Within r2SCAN+rVV10, Tm2RuSn2 (space group C2/m) (remark: 4f moments left out) is found to have a net magnetic moment of 0.00 μB per atom. Zr3Ti2Si3 (space group P63/mcm) was studied in DFT-r2SCAN, where its net magnetic moment equals 0.00 μB per atom. Bi2In2Se5 (space group P3m1) was studied in r2SCAN+rVV10, where its net magnetic moment equals 0.00 μB per atom. alpha-MoTe2 was studied in r2SCAN+rVV10, where its net magnetic moment equals 0.00 μB per atom. Within DFT-r2SCAN, UIr2Si2 (space group I4/mmm) is found to have a net magnetic moment of 0.00 μB per atom. Within DFT-r2SCAN, Rb2SeO4 (space group Pnma) is found to have a net magnetic moment of 0.00 μB per atom. chalcopyrite CuAlS2 (space group I-42d) was studied in HSEsol, where its net magnetic moment equals 0.00 μB per atom. La4ZrN5 (space group I4) was studied in DFT-PBEsol, where its net magnetic moment equals 0.00 μB per atom.